{"formula": "orthorhombic MgAgAl", "sg": "No. 74", "xc": "DFT (r2SCAN)", "solar-weighted absorptance of a planar surface [%]": 28, "LSPR quality factor −ε′/ε″ (λ = 250 nm)": 1.99, "reflectance (250 nm) [%]": 71, "daylight transmittance at a film thickness of 10 nm [%]": 14, "difference in %R between polarizations (λ = 250 nm) [points]": 10}
{"formula": "orthorhombic ScCoP", "sg": "No. 62", "xc": "r2SCAN, from the optical spectrum", "free-carrier plasma frequency ω_p [eV]": 1.68}
{"formula": "cubic YPd2Al", "sg": "No. 225", "xc": "DFT (r2SCAN)", "volumetric mass density [g cm⁻³]": 7.63, "formation energy ΔE_cp relative to the most competing phases [meV per atom]": 104, "cohesive energy [eV per atom]": 4.84, "D(E_F) [per eV per atom]": 0.48}
{"formula": "tetragonal Sr3Hg2", "sg": "No. 127", "xc": "DFT (r2SCAN)", "Allen-Dynes logarithmic average frequency ω_ln calculated with the r2SCAN functional [meV]": 5.3, "defect-free London length λ_L with the r2SCAN functional [nm]": 80, "r2SCAN superconducting coherence length in the clean limit [nm]": 2269, "product λ⟨ω²⟩ of EPC constant and mean square phonon frequency [meV²]": 20}
{"formula": "monoclinic ordered In0.5Ga2.5BO6", "sg": "No. 11", "xc": "DFT (r2SCAN)", "magnetic moment per atom [μB per atom]": 0.00}
{"formula": "tetragonal TiNiBe2", "sg": "No. 123", "xc": "DFT (r2SCAN)", "volumetric mass density [g cm⁻³]": 4.83, "cohesive energy [eV per atom]": 4.50, "D(E_F) [per eV per atom]": 0.564}
{"formula": "Hg(OH)F", "sg": "R3m", "xc": "r2SCAN+rVV10", "volumetric mass density [g cm⁻³]": 7.31, "formation energy ΔE_cp relative to the most competing phases [meV per atom]": 67, "cohesive energy [eV per atom]": 2.80}
{"formula": "HfTa15O35", "sg": "Pm", "xc": "DFT (r2SCAN)", "volumetric mass density [g cm⁻³]": 8.08, "formation energy ΔE_cp relative to the most competing phases [meV per atom]": 73, "cohesive energy [eV per atom]": 7.37, "D(E_F) [per eV per atom]": 0.08}
{"formula": "MgRh4Al3", "sg": "P4/mmm", "xc": "phonons alone in r2SCAN, at 300 K", "electron mean free path λ at room temperature (r2SCAN) [nm]": 72.9}
{"formula": "Tl2PbZrS4", "sg": "C2/c", "xc": "DFT (r2SCAN)", "volumetric mass density [g cm⁻³]": 6.68, "formation energy ΔE_cp relative to the most competing phases [meV per atom]": -8, "cohesive energy [eV per atom]": 4.12}
{"formula": "trigonal NiHfSe2", "sg": "No. 156", "xc": "DFT (r2SCAN)", "magnetic moment per atom [μB per atom]": 0.00}
{"formula": "alpha-NaFeO2-type SrHfN2", "sg": "No. 166", "xc": "DFT (r2SCAN)", "lightest principal electron mass [m₀]": 0.28, "electron effective mass in the heaviest direction [m₀]": 0.30, "m*_DOS,e [m₀]": 0.77, "vertical energy gap from the conduction band edge to the next band up [eV]": 4.79, "minimum CB to CB+1 separation ΔE_min around the CBM [eV]": 4.58, "minimum eigenvalue of the hole effective-mass tensor [m₀]": 0.42}